Simulation summary

With HSE06-D3(BJ)//r2SCAN+rVV10, we obtain for the reaction SiMe3(NEt2) → SiMe3* + NEt2* (with one of the surface's OH pulled off it and onto the Si, so that the unit has no bond to the surface; SiMe3(NEt2) = (diethylamino)trimethylsilane) on amorphous HfO2 with 6.7 OH per 100 Å² of surface (surface cell area 1.19 nm²) (remark: not checked against measurements; a product has no bond to the surface, and might desorb; one patch of a glass that a learned potential made) a reaction energy (from the separated reactants to the adsorbed products) of -0.75 eV.

Calculations on the reaction AlH3(NMe3) → AlH3* + NMe3* (AlH3(NMe3) = trihydrido(trimethylamine)aluminium) on clean (100)-oriented TiN surface (surface cell area 1.16 nm²) with RPBE//r2SCAN+rVV10 (remark: not checked against measurements) yield a reaction energy (from the separated reactants to the adsorbed products) of -0.56 eV.